First-principles data

compound  space group  case  functional  remark  result
tungsten(VI) oxide  P4̄2₁m  (100) plane strained biaxially by -2.25%, remaining dimensions unchanged  PET-OMat-S (machine-learned potential)  without LO-TO splitting  maximum zone-center phonon frequency (no LO-TO splitting) 995 1/cm
GaAl₄N₅  Immm  -  PBEsol  -  average electron effective mass 0.52 m_e
Au₅Pd  P4/mmm  -  MACE-MPA-0 (machine-learned potential)  -  formation enthalpy -0.04 eV atom⁻¹
Sn₄Si₅Ge  Imm2  -  r2SCAN  -  average nearest-neighbor distance around Ge (CN = 4) 2.542 Å